Calculated properties

Crystal	System	Theory	Remark	Result
aluminum on the hafnium site near the interface of a-HfO2 on a-Al2O3	layer: amorphous HfO2, distance from interface 2: 1.1 Å, bonded atoms: 6 O	HSE	one site in one model; this method missed its lab check	isotropic part of the 17O hyperfine tensor at the atom with the largest spin, charge state 0 -56.8 MHz
Zn_Si close to the interface of the a-SiO2/a-InGaZnO4 heterostructure, model no. 2	layer: amorphous SiO2, distance from interface 2: 1.9 Å, bonded atoms: 4 O	HSE	one site in one model; this method missed its lab check	isotropic part of the 17O hyperfine tensor at the atom with the largest spin, charge state -1 -32.9 MHz
O at an interstitial site near the interface between the MoS2 monolayer and its amorphous SiO2 overlayer	7.8 Å into amorphous SiO2 from interface 2, bonded to 1 O + 1 Si at charge 0 and to 2 Si at charge -2	HSE06+D3(BJ)	one site in one model; this method missed its lab check	isotropic part of the 17O hyperfine tensor at the atom with the largest spin, charge state -1 -59.2 MHz
O interstitial near where Al2SiO5 meets the (0001) face of GaN	4.6 Å from interface 2 into the amorphous Al2SiO5, N-polar (000-1) GaN/Al2SiO5, 2 Al + 1 O neighbours in charge state 0, 2 Al in charge state -2	HSE	one site in one model; its depth differs with its charge; this method missed its lab check	isotropic part of the 17O hyperfine tensor at the atom with the largest spin, charge state -1 -49.7 MHz
gallium on the hafnium site near the interface of a-HfO2 on a-In3GaZn2O8	layer: amorphous In3GaZn2O8, distance from interface 1: 0.1 Å, bonded atoms: 6 O	HSE	one site in one model; this method missed its lab check	isotropic part of the 17O hyperfine tensor at the atom with the largest spin, charge state 0 -62.9 MHz
gallium on the hafnium site near the interface of a-HfO2 on a-InGaZn4O7	layer: amorphous HfO2, distance from interface 1: 1.0 Å, bonded atoms: 7 O	HSE	one site in one model; this method missed its lab check	isotropic part of the 17O hyperfine tensor at the atom with the largest spin, charge state 0 -51.9 MHz
interstitial O near the interface of orthorhombic Hf0.5Zr0.5O2(100) on amorphous SiO2	1.3 Å into the amorphous SiO2 from interface 1, bonded to 1 O + 1 Si at charge 0, bonded to 1 Hf + 1 Si at charge -2	HSE	one site in one model; this method missed its lab check	isotropic part of the 17O hyperfine tensor at the atom with the largest spin, charge state -1 -43.2 MHz
an Al vacancy with added H near the interface of amorphous Al2O3 on amorphous InGaZnO4	1.8 Å into the amorphous Al2O3 from interface 1	HSE	one site in one model; this method missed its lab check	isotropic part of the 17O hyperfine tensor at the atom with the largest spin, charge state -1 -41.3 MHz
O_i near the a-HfO2/a-InGaZnO4 interface	1.1 Å into the amorphous HfO2 from interface 2, bonded to 1 Hf + 1 O + 1 Zn at charge +2, bonded to 3 Hf at charge -2	HSE	one site in one model; its depth differs with its charge; this method missed its lab check	isotropic part of the 17O hyperfine tensor at the atom with the largest spin, charge state +1 -47.9 MHz
O_i near the a-Al2O3/a-In3GaZn2O8 interface	site in a-Al2O3 at 1.3 Å from interface no. 1, bound to 2 O in the +2 state and to 3 Al in the -2 state	HSE	one site in one model; this method missed its lab check	isotropic part of the 17O hyperfine tensor at the atom with the largest spin, charge state +1 -51.6 MHz